Calculated properties

Q: What does DFT-LDA give for Ti₃Co₄Zn (space group R3̄m, #166) (remark: doubtful: it includes the strain energy of another functional's geometry)?
A: The ΔHf is -0.43 eV per atom.

Q: What does r²SCAN+SOC give for TiZrTa₂Si₂ (space group I4mm, #107)?
A: The ΔHf is -0.65 eV per atom.

Q: What does optB86b-vdW give for BaRuTe (space group P-6m2)?
A: The ΔHf is -0.40 eV per atom.

Task: estimate the DFT-LDA result for Ga₃Al₃Te₂SeS₃ (space group P31m, #157).
Answer: ΔHf -0.65 eV per atom

Q: What does r²SCAN+SOC give for Ba₃CaSn₂Bi₂ (space group Fmmm, #69) (remark: doubtful: it includes the strain energy of another functional's geometry)?
A: The ΔHf is -0.76 eV per atom.

Task: estimate the DFT (PBEsol) result for Co₄Pt₂Ni₂Al₃Si (space group Fmm2, #42).
Answer: ΔHf -0.12 eV per atom

Task: estimate the r²SCAN+SOC result for YScAg₄ (space group C2/m, #12).
Answer: ΔHf -0.31 eV per atom

Task: estimate the DFT-LDA result for K2CrH5 (space group P4/mmm) (remark: not the ground state; doubtful: it includes the strain energy of another functional's geometry).
Answer: ΔHf -0.16 eV per atom

Q: What does r2SCAN meta-GGA give for Li₂CdGeSe₂Te₂ (space group C2, #5) (remark: doubtful: it includes the strain energy of another functional's geometry)?
A: The ΔHf is -0.75 eV per atom.

Task: estimate the DFT-LDA result for Hf₂TaInC (space group P4/mmm, #123).
Answer: ΔHf -0.41 eV per atom

Q: What does MS-PBEl give for La₂NbAsO₈ (space group I4̄m2, #119)?
A: The ΔHf is -2.75 eV per atom.

Task: estimate the HSE06 hybrid DFT result for ZrW₂Si₂ (space group P4/mbm, #127).
Answer: ΔHf -0.23 eV per atom